Simulation summary

With MACE-MPA-0 (machine-learned potential), we obtain for Y2Ni3MnGe4 in P-4m2 (-2.4% biaxial strain in the (001) plane) a strain energy Es of 7.484 meV per atom and an average in-plane normal stress (+ tensile, − compressive) of -3.084 GPa.

Calculations on rhombohedral AlIn4N4As in No. 160 (ε_[0001] = +2.4%, uniaxial) with DFT (PBEsol) (remark: doubtful) yield a strain energy Es of 2.513 meV per atom.

Calculations on tetragonal Al6Fe5Mn in No. 123 (sheared by +1.12% between the [110] and [001] axes) with PET-OMat-S (machine-learned potential) yield a strain energy Es of 0.625 meV per atom and a τ of 1.474 GPa.

With MACE-MPA-0 (machine-learned potential), we obtain for cubic Laves phase Rh2Eu (-3.6% equibiaxial strain in (001), other strain components zero) a strain energy Es of 46.27 meV per atom and an average in-plane normal stress (+ tensile, − compressive) of -12.06 GPa.